formula, symmetry, system, method, remark, result
chromium aluminum carbide Cr2AlC, #166, "(11-20) surface, 5.6-Å-thick slab", PBEsol, -, surface energy 2.89 J/m²
gold copper germanide Au2Cu8Ge, #12, "(110) surface, 9.6-Å-thick slab", LDA, -, work function 4.95 eV
Ba-Pt-Al compound BaPtAl2, #160, "(11-20) surface, 10.9-Å-thick slab", HSE06, -, work function 3.01 eV
Hf-V-Pt compound Hf2V3Pt, #166, "neutral Pt_Hf defect, 24-atom supercell, elemental reference states", TM, -, formation energy 0.68 eV
lanthanum scandium nickel silicide LaScNi2Si2, #164, "(11-20) surface, 6.2-Å-thick slab", HISS, -, theoretical band gap 0.00 eV
MnAl, Pm-3m, "Ag substituting for Al, 1 in 16", r2SCAN, -, lattice constant a 3.048 Å; mean distance from the doped site to its 8 nearest neighbours 2.703 Å; change in volume per atom 1.636 %
Co-Pd compound Co3Pd2, #194, -, PBEsol, -, elastic constant C13 136.7 GPa; elastic constant C33 380.4 GPa; elastic constant C44 76.03 GPa; largest spin moment on one atom 1.910 μB; Poisson's ratio (Hill average) 0.312
platinum telluride PtTe, #166, "Al_Pt defect, site fraction 1/14", r2SCAN, -, density of states within about 0.4 eV of the Fermi level 0.459 states/eV per atom
lithium ruthenium oxide Li3RuO4, #13, "neutral V_Li defect (site 2 of 3), 32-atom simulation cell", HSE06, -, theoretical widest gap near the Fermi level 1.358 eV; theoretical gap between filled and empty levels 1.358 eV; net spin moment of the cell 1 μB; largest spin moment on one atom 1.720 μB
lanthanum zinc oxide La2ZnO4, #2, "As_O defect (site 4 of 4), site fraction 1/16", HSE06, -, lattice constant a 13.94 Å; lattice constant b 3.902 Å; lattice constant c 9.952 Å; mean distance from the doped site to its nearest neighbour 2.363 Å; change in volume per atom 2.435 %
calcium platinum germanide Ca2Pt2Ge, #43, "(100) surface, 9.7-Å-thick slab", r2SCAN+SOC, -, density of states within about 0.2 eV of the Fermi level 0.519 states/eV per atom
calcium platinum arsenide CaPtAs, #187, "neutral Pt_As defect, 24-atom supercell, elemental reference states", rMS-RPBEl, doubtful: it includes the strain energy of another functional's geometry, formation energy 1.73 eV